First-principles data

Compound; Case; Method; Remark; QTAIM charge on the reacting Si atom at the transition state [e]; QTAIM charge on the reacting N atom at the transition state [e]
low-cristobalite SiO2(101) carrying 4.9 single (Q³) SiOH groups per 100 Å²; "reaction O-SiH(NMe2)(OH)* + H2O → O-SiH(OH)2* + HNMe2 (co-reactant's ligand exchange; following O-H* + SiH(NMe2)3 → O-SiH(NMe2)2* + HNMe2 and then O-SiH(NMe2)2* + H2O → O-SiH(NMe2)(OH)* + HNMe2; the grafted Si is bonded to one O of the surface), simulation cell of area 1.63 nm²"; r²SCAN+rVV10; charges from the smooth valence density; 3.04; -1.40